DFT-HSE06 predicts that the point defect Ag_Hf in hafnium zirconium oxide (HfZrO4) [#7] (polar orthorhombic phase, Hf and Zr in alternate (001) planes, charge -2, spin 1/2, about C1 symmetry, nucleus: O with 1 Hf at 2.01 Å, 1 Zr at 2.10 Å and 1 Ag at 2.16 Å, 2.16 Å from the atom with the most spin) has a ¹⁷O HFC principal value A_ii (lowest in magnitude) of -34.3 MHz, a principal component of A(¹⁷O) with the second-largest magnitude of -34.9 MHz, a ¹⁷O principal hyperfine coupling constant (largest in magnitude) of -97.0 MHz and an A_iso^core(¹⁷O) of 17.2 MHz.
DFT-PBEsol gives planar-constrained hexagonal h-AlN with 8.33% of the cations replaced by Zn and 8.33% by Hf (clamped to the wurtzite phase's (0001) plane at +1% biaxial strain, one quasi-random Al40Zn4Hf4N48 cell) (remark: not checked against measurements) a relative energy (wurtzite film = 0) of 257.4 meV per formula unit.
r2SCAN+rVV10 + SOC gives cobalt atom replacing zirconium in a free-standing 1T-ZrSe2 monolayer (remark: such values missed their lab check) a (−/2−) thermodynamic transition level above the valence band edge of 0.75 eV, a (−/2−) thermodynamic transition level below the conduction band edge of -0.06 eV and a (-1/-2) transition level referenced to vacuum of -5.08 eV.
RPBE//r2SCAN+rVV10 gives the etch step *AlF + *O + HF(g) + HF(g) → *AlF-F + *O-H + HF(g) (HF splitting its H-F bond over AlF and O, with a second HF as the proton's relay) on a-Al2O3 with 7.2 F atoms/nm² (at a site with one Al that starts bonded to F at 1.78, O at 1.80, O at 1.88, O at 1.88 and O at 1.88 Å, 1.11 nm² cell) (remark: not checked against measurements; a higher saddle may lie on the way; a lower path may exist; one patch of a glass that a learned potential made; one site of one small amorphous model; the surface is metastable, as it has a lower form) a ΔE‡ relative to the adsorbed reactants of 0.67 eV, a transition-state energy relative to the separated reactants of -0.70 eV and a reverse barrier height measured from the adsorbed product state of 0.51 eV.
harmonic transition-state theory on optB88-vdW//rev-vdW-DF2 predicts that I2* → 2 I* on W(110) (remark: the same calculation in rev-vdW-DF2 missed its lab check on barriers; no saddle, as the path falls straight to the products; a reactant or product has no intact minimum) has a lg(k_rev/s⁻¹) at 300 °C, site-normalised, unit coverages of -10.4.
HSE06 on r2SCAN geometries gives an O atom (neighbours Ga at 1.84 Å (which has 4 O), Zn at 1.86 Å (4 O), Zn at 1.94 Å (4 O); 2.43 Å from the defect) at an O vacancy with one H 2.1 Å away (charge -1; as H on metal; the missing O was bonded to 1 Ga and 3 Zn; the metals nearest to the vacant site are Ga at 1.7 Å, Zn at 1.8 Å, Zn at 2.0 Å, Zn at 2.6 Å and Zn at 2.7 Å) in amorphous InGaZnO4 (cooled at 270 K/ps) (remark: such values missed their lab check; a learned potential made the glass; it may ionize in a larger cell; metals trap two of the electrons, and in HSE06 such forms are almost never as stable as charge +1; includes a lasting rearrangement of the glass) a ¹⁷O quadrupolar coupling constant C_Q of 5.14 MHz and a quadrupolar asymmetry of 0.48.
r2SCAN+rVV10 gives the removal of one surface atom as H2O(g) on initially bare hexagonal La2O3(0001), after adsorbing 11.6 HCl per nm² (1.20 nm² cell) (remark: not checked against measurements; a rebuilt layer, which a real surface needn't reach; an upper bound) an energy of removal at the most favourable site found, using surface ligands where any are needed of 1.39 eV.
RPBE on rescaled rev-vdW-DF2 geometries gives H at a subsurface interstitial site of Mo(100) (the most weakly bound atom of an adsorbed layer of 10.1 H atoms/nm² (8 per cell), with the others left on the surface, most stable site 2.15 to 4.3 Å deep) (remark: the same calculation in rev-vdW-DF2 missed its lab check on pure metals) an energy relative to the adsorbed state H* of 1.01 eV.
PBEsol on HSE06 geometries predicts that Hg on Si's site in α-quartz SiO2 [P3221] (charge +1, spin 3/2, about C1 symmetry, nucleus: Hg with 2 O at 1.93 to 1.98 Å, part of the defect, 2.49 Å from the atom with the most spin) (remark: a lower, rearranged state exists; the ground state is unsure; the isotropic part lacks core polarization) has a Fermi contact hyperfine coupling of ¹⁹⁹Hg of 583 MHz and an anisotropic ¹⁹⁹Hg hyperfine constant b (A∥ = a + 2b) of -22.1 MHz.
r2SCAN+rVV10 gives the reaction Ge-S + HBr → Ge-Br + H-S of one molecule with one Ge-S bond in amorphous phase of GeS2 (at one 2.21 Å bond picked as typical, with the attacked Ge bonded to 4 S, and the leaving S to 2 Ge at an angle of 98° to the bond) (remark: a learned potential made the glass) a zero-point correction ΔE_ZPE for the intact molecule adjacent to the bond before reaction (vs. isolated molecule and pristine glass) of 0.04 eV.
RPBE on r2SCAN geometries gives vacancy-mediated zinc diffusion in trigonal tungsten carbide (W2C) [#162] (on W's site, paired with a vacancy of W) (remark: not checked against measurements; activation energies built on it missed their lab check) a migration energy along [001] of 2.87 eV, an upper bound on the barrier to 3D long-range migration, E_m of 3.27 eV and a highest transition-state energy among the impurity hops, referenced to the ground-state impurity–vacancy complex of 2.43 eV.
ωB97X-D3(BJ) gives the formation of WO(HCOO)(OH)Cl2 from WO2Cl2 and HCOOH via gas-phase addition a ΔS_r(T = 298 K, P = 1 bar) of -176.2 J/(mol K) and a ZPE contribution to the enthalpy of reaction of 2.7 kJ/mol.
ωB97M-V/SMD//B3LYP-D4 predicts that the transition state in the aqueous cleavage of the Hf-N bond of HfF3-NHHf(OH)3 (a cluster model of the oxidised surface of a nitride of Hf) by acid hydrolysis with H3O⁺ (3 further explicit waters, etchant at 1 mol/L, hydrolysis; at this point: Hf-N breaks) has a Hf-N WBO (bond to leaving group) of 0.05, an intrinsic atomic orbital partial charge on the central hafnium atom of 1.97 e and an IAO charge q(N) of the leaving atom of -0.96 e.
r2SCAN ΔSCF on r2SCAN+rVV10 geometries gives a Zr atom (bonded to 4 Cl, and to 3 N of the surface) of intact adsorbed ZrCl4 on TiN(111), with a full layer of NH in the places of the next N (coverage 1.08 per nm²) (remark: its lab check passed, but had no case like this; an idealized termination; its calibration, in a metal, may not carry over; less sure for a transition metal in a compound) a Zr 3d5/2 binding energy (referenced to the Fermi level, calibrated to one measured line) of 181.52 eV.
DFT-r2SCAN predicts that an In atom (bonded to 4 O and 1 H; to 5 O without the defect; 1.93 Å from the defect) at an O vacancy holding two H (charge +2; as one H on metal and a hydroxyl; the missing O was bonded to 1 In and 2 Ga; nearest metals Ga at 1.9 Å, In at 1.9 Å, Ga at 3.1 Å, Ga at 3.2 Å and Ga at 3.6 Å) in amorphous 2:3:1 indium-gallium-zinc oxide (remark: not checked against measurements; a learned potential made the glass; includes a lasting rearrangement of the glass; without the cell's charged background, about 0.2 eV higher per unit of positive charge; with the core hole its sign may differ) has an In 1s binding energy shift without final-state effects, relative to the In average in the defect-free film of 0.53 eV and an initial-state In 1s core-level binding energy shift relative to the same atom in the defect-free structure of 0.61 eV.
rev-vdW-DF2 gives SiCl2 adsorbate on delta-Ni2Si(100) indexed with b < a < c, Ni termination, precovered with SiCl at 5.7 nm⁻² (1.05 nm² cell) (remark: this method missed its lab check on clean surfaces; the layer rearranges into a higher form than its reference, and a lower one may exist) an adsorption energy E_ads (negative = bound) of -2.23 eV and a weakening of adsorption relative to the clean surface (positive if weaker) of 0.47 eV.
RPBE//rev-vdW-DF2 gives the elementary step SiH3CH3* → SiH2CH3* + H* on CoSi(100) (Co/Si termination, CH2CHCH2 precoverage 3.4 nm⁻²) (1.17 nm² cell) (remark: the barrier may be too high, as the path starts above the reactants' lowest state; the layer rearranges into a higher form than its reference, and a lower one may exist) a TS energy vs. gas-phase reactant of 0.80 eV and a coverage-induced shift of the transition-state energy from its clean-surface value, both relative to the gas phase of 1.09 eV.
DD-r2SCAN gives a C_i-In_Si pair in diamond cubic Si [#227] (net spin 1 μB at charge 0 and 0 μB at charge -1) (remark: from an extrapolated curve; such barriers missed their lab check, and real ones can be far lower) a classical hole capture barrier at charge -1 from the configuration coordinate diagram of 1.07 eV.
PBEsol on rescaled r2SCAN geometries gives a free-standing 2.9 nm thick (0001) film of Re [P63/mmc] (13 atomic layers) (remark: this method missed its lab check on elements' work functions) a work function of 5.03 eV.
DFT (LDA) gives wurtzite ZnO doped with 16.7% Ca on the cation sites (stress-free, one quasi-random Zn40Ca8O48 cell, lowest unconstrained path found for polarization reversal in 48 formula units) (remark: not checked against measurements) a barrier height for polarization switching of 49.3 meV per formula unit.
TASK on r2SCAN geometries predicts that GaAlAs2 (P-4m2) with Zn on 12.5% of the Ga sites (1.4×10²¹ cm⁻³) (ordered alloy, periodic array of neutral dopants, at the undoped r2SCAN lattice, no spin-orbit coupling) (remark: not checked against measurements) has a ΔE of the lowest split CBM level (doped minus undoped) of 0.082 eV, a spectral weight (split conduction band edge, lowest level) of 50 %, a dopant-induced shift of the second-lowest CBM sublevel of 0.307 eV and a spectral weight of the second-lowest sublevel of the split CBM of 45 %.
HSE06 on r2SCAN geometries predicts that heavily doped InGaZnO4 (R3m) in which 1.4×10²¹ manganese atoms per cm³ replace 11.1% of the gallium atoms (crystal with Ga and Zn in separate layers, periodic array of neutral dopants, at the undoped r2SCAN lattice, no spin-orbit coupling) (remark: not checked against measurements) has a ΔE_VBM (doped − undoped, lowest sublevel, maj. spin) of -0.167 eV, a majority-spin spectral weight of the lowest VBM sublevel of 7 %, an energy shift on doping of the second-lowest component of the split valence band maximum in the majority-spin channel of 0.063 eV and a majority-spin spectral weight of the second-lowest level of the split valence band edge of 83 %.
ωB97M-V//r2SCAN+rVV10 predicts that the reaction Al* + 3 F* + 2 CH3COOH(g) → Al vacancy + AlF(CH3COO)2(g) + 2 HF(g) at a top Al atom (originally bonded to 5 F) on α-AlF3(01-12) at its fivefold site (1.92 nm² cell) (remark: r2SCAN+rVV10 missed its lab check on which materials etch) has an overall reaction energy per atom removed of 5.04 eV.
optB86b-vdW on r2SCAN geometries gives the point defect Y_Hf in hexagonal hafnium boride (HfB2) [#191] (remark: not checked against measurements; may not be converged with the cell's size) a solution energy of Y relative to bulk Y and bulk Hf of 1.12 eV.